rhombohedral ordered AlAs0.75Sb0.25 (space group R3m, #160) was studied in DFT-PBEsol, where its formation enthalpy equals -0.32 eV/atom.